Calculated properties

* TiSi4C5 (P3m1): r²SCAN (remark: doubtful) hole effective mass (harmonic mean over directions) 0.928 m_e
* ordered Ga0.5Al0.5As0.5Sb0.5 (P3m1): LDA hole effective mass (harmonic mean over directions) 0.139 m_e
* HfCdN2 (I-42d): MS-B86bl (remark: doubtful) hole effective mass (harmonic mean over directions) 0.997 m_e
* ordered Cd0.5Zn0.5S0.25Se0.75 (R3m): r²SCAN hole effective mass (harmonic mean over directions) 0.325 m_e
* Sc2GaAlN4 (I-4): BEEF-vdW hole effective mass (harmonic mean over directions) 2.772 m_e
* MgSbSe2Br (C2/m): TASK hole effective mass (harmonic mean over directions) 1.736 m_e
* Cs2PbSeSO8 (R3m): r²SCAN hole effective mass (harmonic mean over directions) 3.213 m_e, highest zone-center phonon frequency of the computed cell 1137 1/cm
* BaKSb (F-43m): HSE06 (remark: doubtful) hole effective mass (harmonic mean over directions) 1.100 m_e
* NaBO2 (I-42d): r²SCAN (remark: doubtful) hole effective mass (harmonic mean over directions) 1.703 m_e
* AlCdAsS (R3m): LDA hole effective mass (harmonic mean over directions) 0.242 m_e, G_Hill 29.78 GPa, VRH-averaged elastic modulus E 78.55 GPa, elastic stiffness c11 117.3 GPa, elastic stiffness c12 50.51 GPa
* In2Mg2O5 (R3m): rev-vdW-DF2 (remark: doubtful) hole effective mass (harmonic mean over directions) 2.481 m_e
* ordered KMg0.5Cd0.5Sb (P-4m2): WC (remark: doubtful) hole effective mass (harmonic mean over directions) 0.215 m_e
* RaLi2GeSe4 (I-42m): r2SCAN+D3(BJ)-ATM hole effective mass (harmonic mean over directions) 0.823 m_e
* AuCs3Cl2 (I4/mmm): mBEEF hole effective mass (harmonic mean over directions) 0.964 m_e
* Ag3NO3S (R3c): HLE17 hole effective mass (harmonic mean over directions) 2.430 m_e
* ordered Ga0.4Al0.6N (Imm2): PBEsol+D3 hole effective mass (harmonic mean over directions) 0.879 m_e
* Rb3OI (Pm-3m): r²SCAN hole effective mass (harmonic mean over directions) 1.169 m_e
* ordered WTe0.25Se1.75 (Cm): optB88-vdW hole effective mass (harmonic mean over directions) 0.929 m_e
* ordered Mg0.75Cd0.25Te0.75S0.25 (R3m): r²SCAN (remark: doubtful) hole effective mass (harmonic mean over directions) 0.438 m_e
* Mg4HgO5 (I4/m): AM05 (remark: doubtful) hole effective mass (harmonic mean over directions) 1.836 m_e
* BaPbZnO2Br2 (Cm): PBEsol hole effective mass (harmonic mean over directions) 1.480 m_e, G_Hill 18.51 GPa, VRH-averaged elastic modulus E 47.74 GPa, νH 0.290, longitudinal acoustic velocity (polycrystalline average) 3.143 km/s
* ordered HgPbS0.5Se0.5Te (Cmm2): TASK hole effective mass (harmonic mean over directions) 0.635 m_e
* HgCs2FBr3 (Immm): PBEsol hole effective mass (harmonic mean over directions) 0.776 m_e, G_Hill 5.62 GPa, VRH-averaged elastic modulus E 15.32 GPa, νH 0.361, longitudinal acoustic velocity (polycrystalline average) 2.252 km/s
* Bi2SrBaO2Se3 (Cm): rSCAN (remark: doubtful) hole effective mass (harmonic mean over directions) 0.585 m_e
* Cs2SeS2 (Cmc2_1): r²SCAN hole effective mass (harmonic mean over directions) 3.227 m_e
* BeZnTe2 (Cm): GLLB-SC hole effective mass (harmonic mean over directions) 0.299 m_e
* KNaCdO2 (C2/m): r²SCAN (remark: doubtful) hole effective mass (harmonic mean over directions) 1.106 m_e
* RbBrCl2 (R-3m): r²SCAN hole effective mass (harmonic mean over directions) 2.005 m_e, G_Hill 6.29 GPa, VRH-averaged elastic modulus E 16.41 GPa, elastic stiffness c11 22.39 GPa, elastic stiffness c12 11.11 GPa
* RbCsGeBr4 (I4mm): r2SCAN+D3(BJ)-ATM hole effective mass (harmonic mean over directions) 0.151 m_e
* ZnNa2SiSe4 (I-4): r²SCAN hole effective mass (harmonic mean over directions) 0.587 m_e
* IrNbHf2O8 (Cmm2): PBEsol hole effective mass (harmonic mean over directions) 1.420 m_e, G_Hill 80.95 GPa, VRH-averaged elastic modulus E 218.0 GPa, νH 0.346, longitudinal acoustic velocity (polycrystalline average) 6.191 km/s
* Zn2MgBeTe4 (P-42m): PBEsol+U+D3(BJ)-ATM hole effective mass (harmonic mean over directions) 0.348 m_e, G_Hill 21.43 GPa, VRH-averaged elastic modulus E 56.52 GPa, highest zone-center phonon frequency of the computed cell 439.9 1/cm, alloy formation enthalpy from the P-43m parent compounds BeZn3Te4 and BeMg3Te4 13.33 meV/atom, νH 0.319